Computed values

β-Si3N4(0001) with a mixed termination of 6.0 NH and 6.0 Cl per nm², etch step (*N)2(*NH)SiCl + HF(g) + NH3(g) → (*N)2SiClF + *NH2 + NH3(g) (HF breaking the Si-N back bond (to *NH), with NH3 as the proton's relay), periodic slab with a lateral area of 1.50 nm² by HSE06-D3(BJ)//r²SCAN+rVV10 (remark: not checked against measurements) → E_coads (both molecules before reaction, negative when bound) -0.87 eV